Simulation summary

With r²SCAN, we obtain for AgCuHgSiSe4 in I-4 an rms displacement of Ag along c at 298 K of 0.194 Å, a r.m.s. amplitude of thermal vibration of Ag transverse to the c-axis at T = 298 K of 0.171 Å, an rms displacement of Cu along c at 298 K of 0.152 Å, a r.m.s. amplitude of thermal vibration of Cu transverse to the c-axis at T = 298 K of 0.151 Å, an rms displacement of Hg along c at 298 K of 0.185 Å and a r.m.s. amplitude of thermal vibration of Hg transverse to the c-axis at T = 298 K of 0.165 Å.
With r2SCAN+U, we obtain for rhombohedral KTl₂UI₆ in No. 146 an rms displacement of K along c at 298 K of 0.252 Å, a r.m.s. amplitude of thermal vibration of K transverse to the c-axis at T = 298 K of 0.233 Å, an rms displacement of Tl along c at 298 K of 0.270 Å, a r.m.s. amplitude of thermal vibration of Tl transverse to the c-axis at T = 298 K of 0.241 Å, an rms displacement of U along c at 298 K of 0.211 Å and a r.m.s. amplitude of thermal vibration of U transverse to the c-axis at T = 298 K of 0.181 Å.
With r²SCAN, we obtain for SrSbF5 in Pbcm an RMS atomic displacement (Sr, a axis, 298 K) of 0.097 Å, a root mean square displacement (RMSD) of Sr along the crystallographic b axis at 298 K of 0.097 Å, an rms displacement of Sr along c at 298 K of 0.109 Å, an RMS atomic displacement (Sb, a axis, 298 K) of 0.110 Å, a root mean square displacement (RMSD) of Sb along the crystallographic b axis at 298 K of 0.112 Å and an rms displacement of Sb along c at 298 K of 0.086 Å.
Calculations on orthorhombic DyMoB₄ in No. 55 with r²SCAN yield an RMS atomic displacement (Dy, a axis, 298 K) of 0.052 Å, a root mean square displacement (RMSD) of Dy along the crystallographic b axis at 298 K of 0.052 Å, an rms displacement of Dy along c at 298 K of 0.050 Å, an RMS atomic displacement (Mo, a axis, 298 K) of 0.043 Å, a root mean square displacement (RMSD) of Mo along the crystallographic b axis at 298 K of 0.042 Å and an rms displacement of Mo along c at 298 K of 0.044 Å.
Calculations on tetragonal Ca₄SbAsO in No. 107 with r²SCAN yield an rms displacement of O along c at 298 K of 0.118 Å and a r.m.s. amplitude of thermal vibration of O transverse to the c-axis at T = 298 K of 0.078 Å.
With r²SCAN, we obtain for tetragonal Ba₃Y₂F₁₂ in No. 127 an rms displacement of Ba along c at 298 K of 0.099 Å, a r.m.s. amplitude of thermal vibration of Ba transverse to the c-axis at T = 298 K of 0.103 Å, an rms displacement of Y along c at 298 K of 0.080 Å, a r.m.s. amplitude of thermal vibration of Y transverse to the c-axis at T = 298 K of 0.104 Å, an rms displacement of F along c at 298 K of 0.112 Å and a r.m.s. amplitude of thermal vibration of F transverse to the c-axis at T = 298 K of 0.135 Å.
Calculations on monoclinic AgMgGaSe₃ in No. 8 with r2SCAN+rVV10 yield an RMS atomic displacement (Ga, a axis, 298 K) of 0.119 Å, a root mean square displacement (RMSD) of Ga along the crystallographic b axis at 298 K of 0.119 Å, an rms displacement of Ga along c at 298 K of 0.123 Å, an RMS atomic displacement (Se, a axis, 298 K) of 0.125 Å, a root mean square displacement (RMSD) of Se along the crystallographic b axis at 298 K of 0.136 Å and an rms displacement of Se along c at 298 K of 0.127 Å.
Calculations on orthorhombic calcium metatantalate with r²SCAN yield an RMS atomic displacement (Ca, a axis, 298 K) of 0.089 Å, a root mean square displacement (RMSD) of Ca along the crystallographic b axis at 298 K of 0.077 Å, an rms displacement of Ca along c at 298 K of 0.073 Å, an RMS atomic displacement (Ta, a axis, 298 K) of 0.057 Å, a root mean square displacement (RMSD) of Ta along the crystallographic b axis at 298 K of 0.060 Å and an rms displacement of Ta along c at 298 K of 0.060 Å.